tetragonal AlTlLi2S4 (space group I-42m, tetragonal) / DD-r²SCANH with spin-orbit coupling / calculated bandgap: 3.02 eV
rocksalt YSe (space group Fm-3m, cubic) / a learned potential, harmonic, on a structure that the potential relaxed and DFT didn't / minimum optical mode frequency at Γ from a machine-learning force field (MLFF, imaginary modes negative): 221 cm-1 / maximum phonon frequency at Γ from a machine-learned interatomic potential (no NAC): 221 cm-1 / MLIP-predicted frequency of the softest cell-doubling mode (negative for an unstable mode): 51 cm-1 / wavenumber of the largest imaginary mode from a machine-learned force field (written as negative, 0 if absent): 0 cm-1 / maximum phonon frequency (machine-learning potential): 221 cm-1 / mean phonon frequency ⟨ω⟩ (MLIP): 144 cm-1
RbCd6 (space group P-31m) / the learned potential PET-MAD, at its own relaxed structure and not DFT's / MLIP-relaxed volume: 30.28 Å3/atom / formation energy from a machine learning potential at its own optimized geometries: -0.031 eV/atom / formation energy with respect to competing phases, with relaxations and energies from the same ML interatomic potential: 74 meV atom⁻¹
tetragonal Ga4PtPd (space group P4/mmm, tetragonal) / r2SCAN / magnetic moment: 0.00 μB per atom
LiNbS2 (space group R3m) / r²SCAN, of the electrons alone / refractive index (RI): 3.403
Ag2WS4 (space group I-42m) / r²SCAN+rVV10 / hole effective mass in the heaviest direction: 39.09 m_e / vertical energy spacing from the valence band edge to the next band below: 0.30 eV / smallest splitting between the lowest and next conduction bands near the conduction band minimum: 0.00 eV / minimum same-k energy spacing between the topmost valence band and the next near the valence band maximum: 0.22 eV
CaIn3P3 (space group P3m1), temperature: 300, carriers: holes, doping: 19 / AMSET in r²SCAN with spin-orbit coupling / p-type carrier mobility at room temperature computed with AMSET: 295 cm²/Vs / AMSET thermopower at room temperature for 10¹⁹ cm⁻³ hole doping: 187 μV K⁻¹
orthorhombic Bi6Li5 (space group Immm, orthorhombic) / PBEsol / ω_log: 6.5 meV / London penetration depth λ_L in the clean limit: 32 nm / coherence length ξ of the defect-free superconductor: 445 nm / superconducting gap variation over the Fermi surface: 37 % / product λ⟨ω²⟩ of EPC constant and mean square phonon frequency: 90 meV²
monoclinic ordered K1.5Na1.5As (space group P21/m, monoclinic), temperature: 300 / r²SCAN+rVV10 / 4-phonon to total scattering rate ratio for heat-carrying modes (phonon BTE, r2SCAN, 300 K): 14 % / Λ at κ_cum/κ_L = 0.5 (r2SCAN phonon BTE, 300 K): 9.2 nm
monoclinic HfAuTlTe3 (space group P21/m, monoclinic) / r2SCAN / volume: 30.1 Å3/atom
cubic perovskite PaKO3 / r²SCAN+rVV10 / ΔE_f: -3.39 eV/atom
tetragonal CdNb2Ti (space group P4mm, tetragonal) / r²SCAN+rVV10 (remark: the magnetic order is undecided) / magnetic moment: 0.00 μB per atom
CuAl2-type In2Cu / r2SCAN / magnetic moment: 0.00 μB per atom
tetragonal ReZrSc (space group I4mm, tetragonal) / r²SCAN+rVV10 / volume: 20.3 Å3/atom
hexagonal HfSrN2 (space group P63/mmc, hexagonal) / r²SCAN+rVV10 / density: 8.69 g/cm^3 / cohesive energy (E_coh): 6.24 eV/atom
rhombohedral ZnPd3Ca2 (space group R-3m, rhombohedral) / PBEsol / electrical resistivity at 300 K: 9.6 μΩ cm